DFT results

[DFT-LDA] Ag4 Bi2 Ca1 [R-3m]: E_form = -0.20 eV per atom
[r²SCAN+rVV10] IrRh2P3I5Cl [Cm] (remark: doubtful: it includes the strain energy of another functional's geometry): E_form = -0.55 eV per atom
[DFT (r2SCAN)] tetragonal double perovskite Sr2CaWO6: E_form = -3.06 eV per atom
[RPA@PBEsol] Sn1 Te2 [P-3m1] (remark: doubtful: it includes the strain energy of another functional's geometry): E_form = -0.09 eV per atom